DFT results

a-Si45Te19Se36 was studied in DFT-r2SCAN (remark: a learned potential made the glass), where its low-frequency dielectric constant equals 8.13.
a-Ga17Sb23Se60 was studied in r2SCAN with HSE06's shift (remark: a learned potential made the glass), where its n(1550 nm) equals 2.934.
Within r2SCAN+rVV10, a-Si15B41N21H23 (1.974 g/cm3) (remark: a learned potential made the glass) is found to have an elastic modulus (E) of 107 GPa, an average coordination number of 4.09, a mean bond length of 1.739 Å, an energy of formation from the elements of -0.335 eV/atom and a calculated pressure of 1.5 GPa.
amorphous Si60C40 at 2.342 g/cm³ was studied in DFT-r2SCAN (remark: a learned potential made the glass), where its low-frequency dielectric constant equals 15.7.
Zr62W38 amorphous alloy was studied in DFT-r2SCAN (remark: a learned potential made the glass), where its volumetric mass density equals 10.26 g/cm3, its average coordination number equals 12.5, its mean bond length equals 3.087 Å and its energy of formation from the elements equals 0.222 eV/atom.
Within r2SCAN with HSE06's shift, amorphous 46.9ZnO·25GeO2·24SnO2·4.2Ga2O3 (remark: a learned potential made the glass) is found to have a n(633 nm) of 1.930.
Within r2SCAN+rVV10, amorphous Hf90Al10 oxide (remark: a learned potential made the glass) is found to have a volumetric mass density of 8.974 g/cm3, an elastic modulus (E) of 149 GPa, a mean coordination of the cations of 6.26, a mean bond length of 2.085 Å and an energy of formation from the elements of -3.68 eV/atom.
a-Ge39Si17Se44 was studied in r2SCAN with HSE06's shift (remark: a learned potential made the glass), where its n(1550 nm) equals 3.322.
Within r2SCAN+rVV10, amorphous 69.3HfO2·30.7Ta2O5 (remark: a learned potential made the glass) is found to have a volumetric mass density of 8.671 g/cm3, an elastic modulus (E) of 124 GPa, a mean coordination of the cations of 6.15, a mean bond length of 2.054 Å and an energy of formation from the elements of -3.38 eV/atom.
a-Si0.7Ca0.24B0.06O0.413N0.878 was studied in DFT-r2SCAN (remark: a learned potential made the glass), where its low-frequency dielectric constant equals 9.40.
Within r2SCAN+rVV10, a-Ge21Te62Se17 (remark: a learned potential made the glass) is found to have a volumetric mass density of 5.160 g/cm3, an elastic modulus (E) of 17.9 GPa, an average coordination number of 2.50, a mean bond length of 2.626 Å and an energy of formation from the elements of 0.0111 eV/atom.
Within DFT-r2SCAN, amorphous 73.9SnO2·13.6In2O3·12.5ZnO (remark: a learned potential made the glass) is found to have a low-frequency dielectric constant of 14.6.
a-Sb37Se47S16 was studied in r2SCAN+rVV10 (remark: a learned potential made the glass), where its volumetric mass density equals 4.938 g/cm3, its elastic modulus (E) equals 20.3 GPa, its mean bond length equals 2.594 Å and its energy of formation from the elements equals -0.167 eV/atom.
amorphous Al55Si28Hf17 oxynitride with 41% N was studied in r2SCAN+rVV10 (remark: a learned potential made the glass), where its volumetric mass density equals 4.527 g/cm3, its elastic modulus (E) equals 180 GPa, its mean coordination of the cations equals 4.58, its mean bond length equals 1.880 Å and its energy of formation from the elements equals -2.39 eV/atom.
a-Ge23As9Se68 was studied in r2SCAN with HSE06's shift (remark: a learned potential made the glass; this method failed a lab check: Tauc gap, between like materials), where its theoretical E_g (Tauc) equals 1.67 eV.
amorphous 84HfO2·6.4Al2O3·9.6SiO2 was studied in r2SCAN with HSE06's shift (remark: a learned potential made the glass), where its theoretical E_g (Tauc) equals 5.64 eV and its n(633 nm) equals 2.021.
a-Si88N12 (2.376 g/cm3) was studied in r2SCAN+rVV10 (remark: a learned potential made the glass), where its elastic modulus (E) equals 127 GPa, its average coordination number equals 3.84, its mean bond length equals 2.259 Å, its energy of formation from the elements equals 0.0572 eV/atom and its calculated pressure equals -1.3 GPa.
a-Al0.68Hf0.32O1.146N0.342 was studied in DFT-r2SCAN (remark: a learned potential made the glass), where its low-frequency dielectric constant equals 13.0.
amorphous 46.7SiO2·19.8Bi2O3·33.5PbO was studied in r2SCAN+rVV10 (remark: a learned potential made the glass), where its volumetric mass density equals 6.456 g/cm3, its elastic modulus (E) equals 46.0 GPa, its mean coordination of the cations equals 4.65, its mean bond length equals 2.127 Å and its energy of formation from the elements equals -2.08 eV/atom.
a-Sb5Te65S30 was studied in r2SCAN with HSE06's shift (remark: a learned potential made the glass), where its n(1550 nm) equals 4.358.
a-Si0.93Zr0.07O0.364N1.091 was studied in DFT-r2SCAN (remark: a learned potential made the glass), where its low-frequency dielectric constant equals 8.70.
Within r2SCAN with HSE06's shift, amorphous Ge45Sb8Se28Te19 (remark: a learned potential made the glass) is found to have a n(1550 nm) of 4.279.
Within r2SCAN with HSE06's shift, amorphous 63.6SnO2·11In2O3·20.8GeO2·4.6Al2O3 (remark: a learned potential made the glass) is found to have a n(633 nm) of 2.003.
Within r2SCAN with HSE06's shift, a-Ge40Se24S36 (remark: a learned potential made the glass; this method failed a lab check: Tauc gap, between like materials) is found to have a theoretical E_g (Tauc) of 1.35 eV.